Computed values

- PZT 75/25 (Cm, No. 8): r²SCAN energy of formation -2.7 eV per atom
- zinc gallium oxide spinel, P(O), 1 in 16: r²SCAN substitution energy 6.8 eV
- (110)-oriented cubic BiRb₃ surface (Fm3̄m, No. 225), 9.5 Å film: MS-PBEl (remark: doubtful: it includes the strain energy of another functional's geometry) surface energy 0.2 J/m²
- (110)-oriented intermetallic TiMnAl₂ surface (P4/mmm, No. 123), 3.9 Å film: HSE06 net moment 1.2 μB per atom